Calculated properties

| crystal | symmetry | system | method | remark | result |
|---|---|---|---|---|---|
| InF3(01-12) | - | ligand transfer F* + SiCl4 → Cl* + SiFCl3, which hands Cl to a top In atom (originally bonded to 6 F; already with 2 Cl in place of as many F), 1.17 nm² cell | r²SCAN+rVV10 | the saddle covers only a later part of the step | Bader charge of the reacting In atom at the transition state 2.06 e; Bader charge of the reacting F atom at the transition state -0.87 e; Bader charge of the reacting Si atom at the transition state 3.06 e; Bader charge of the reacting Cl atom at the transition state -0.64 e |
| C | Fd-3m | Si on C's site next to interstitial C, charge +1, spin 1/2, about Cs symmetry, nucleus: C with 3 C at 1.30 to 1.40 Å, part of the defect, 1.3 Å from the atom with the most spin | hybrid DFT (HSE06) | - | isotropic ¹³C hyperfine coupling a -20.5 MHz; axial ¹³C hyperfine coupling b (A∥ = a + 2b) -2.26 MHz; net spin on the atom (in its Voronoi cell) 0.005 electrons; net s spin on the atom (in its PAW sphere) -0.003 electrons; net p spin on the atom (in its PAW sphere) -0.006 electrons |
| a shorted capacitor of wurtzite Al0.67Sc0.33N (0001) between Ir(111) electrodes | - | 8 cation planes thick, ordered alloy with zigzag chains of the rarer cation, fcc Ir strained to fit the film, abrupt single-domain model, polarized from bottom to top, with one N vacancy in the outermost layer at the top interface, one per 55 Å², neutral cell, planes counted from the interface that the polarization points away from | r²SCAN+rVV10 | not checked against measurements | out-of-plane polar cation-anion offset in cation plane 7 0.46 Å; out-of-plane polar cation-anion offset in cation plane 8 0.78 Å |
| trigonal Ta$_2$N | P$\bar{3}$m1, no. 164 | unsupported nanowire of diameter 0.65 nm with its axis along [0001], made, 12-atom Ta$_8$N$_4$ repeat unit | DFT (r2SCAN) | magnetic here, unlike the bulk, perhaps spuriously; another spin state competes | density of states at the Fermi level 0.246 states/(eV atom) |
| the gas-phase dissociative electron attachment e⁻ + Sc(NMe2)2(OH) → Sc(NMe2)2⁻ + OH | - | - | B2GP-PLYP-D3(BJ)//ωB97X-D3(BJ) | not checked against measurements | thermochemical threshold energy at 0 K 5.02 eV |
| Al(CH3)3 adsorbed on Al-terminated θ-CuAl2(001) precovered with 3.8 (Cp) per nm² | - | cell cross-section 1.83 nm^2 | optB88-vdW//rev-vdW-DF2 | the same calculation in rev-vdW-DF2 missed its lab check on clean surfaces; the surface itself rearranges; the search may have missed a lower arrangement of the layer | adsorption energy (negative if bound) -0.98 eV |
| beryllium-doped germanium (Fd-3m) with a substitutional dopant concentration of 6.8×10²⁰ cm⁻³ (1.56 at.%) | - | periodically doped with neutral impurities, r2SCAN cell parameters from before doping, excluding SOC, CB edge read at the L point | TASK on r²SCAN geometries | not checked against measurements | Fermi level below the valence band edge 0.529 eV; Fermi level below the conduction band edge 1.266 eV |
| gas-phase dissociation IrCp(CO)(thf) → IrCp(thf) + CO | - | thf: tetrahydrofuran | PBE0-D3(BJ)//ωB97X-D3(BJ) | not checked against measurements; a ground state's spin is unsure | bond dissociation energy at 0 K 3.03 eV |
| wurtzite BeO | P63mc | Cu migration by the interstitial mechanism, path: the lowest for long-range travel within one plane, charge 0 | DFT (r2SCAN) | a rival form or path lies close; the supercell may bias an open shell's anisotropy; not checked against measurements | lowest principal value of the saddle's elastic dipole less the ground state's orientation average (positive if it expands the crystal) -0.9 eV; middle principal value of the saddle's elastic dipole less the ground state's orientation average (positive if it expands the crystal) -0.7 eV; highest principal value of the saddle's elastic dipole less the ground state's orientation average (positive if it expands the crystal) 6.1 eV |
| Si-I | - | substitutional arsenic atom paired with a substitutional platinum atom, total magnetic moment 1 μB for q = 0 and 2 μB for q = -1 | DD-r²SCAN + one-dimensional multiphonon theory with HSE06 coupling | the spin is unsure; such values missed their lab check badly, and real capture can be far faster | direct multiphonon capture cross-section at 300 K (electron capture at charge 0) 1.9e-15 cm² |
| clean GaN(10$\bar{1}$0) surface | - | ordered monolayer of the thiol C11H25NS (R-SH → RS* + H*, R = 11-aminoundecyl, H* on a surface anion), areal density 3.04 nm⁻², 1-molecule supercell | rev-vdW-DF2 | not checked against measurements | reaction energy per molecule (from the uncoated surface and the gas, negative if favourable) -3.64 eV; reaction energy per area (from the uncoated surface and the gas, negative if favourable) -11.1 eV/nm² |
| ZrSiO4 | I41/amd | F on O's site next to a vacancy of O, charge 0, spin 1/2, about Cs symmetry, nucleus: Zr with 6 O at 2.11 to 2.27 Å and 1 F at 2.28 Å, 3.07 Å from the atom with the most spin | hybrid DFT (HSE06) | hardly checked against measurements for such a metal; this charge is never the stable one; much of the isotropic part may be the PAW potential's error; the isotropic part is numerically unsure by about 3 MHz; the orbital term is left out, and may be large; the isotropic part lacks core polarization | isotropic ⁹¹Zr hyperfine coupling a -49.8 MHz |